Computed values

## zinc-blende AlP in F-43m, (110) surface, 7.7 Å film
PBE results
ionization energy: 5.82 eV

## scheelite-type SrMoO4 in I41/a, (001) surface, 12.2 Å film
LDA results
ionization energy: 7.17 eV